Calculations on the reaction Ru(tmm)(CO)3 → C7H5O3Ru* + H* (by C-H scission, and then H2O leaves to the gas, taking the surface's OH with it; Ru(tmm)(CO)3 = tricarbonyl(trimethylenemethane)ruthenium) on native oxide of Co metal (wurtzite CoO(0001) model, 5.7 bridging OH groups per nm²) (1.40 nm² cell) with r2SCAN+rVV10 yield a q_Bader of the reacting Co atom at the transition state of 1.23 e, a q_Bader of the reacting O atom at the transition state of -1.23 e, a q_Bader of the reacting C atom at the transition state of -0.54 e and a q_Bader of the reacting H atom at the transition state of 0.47 e.